DFT results

monoclinic MgZnCdSe3 in P21 / B3LYP (remark: doubtful: it includes the strain energy of another functional's geometry) / E_mix (ref. MgZn2Se3 and MgCd2Se3, both Cmc21) 2.126 meV atom⁻¹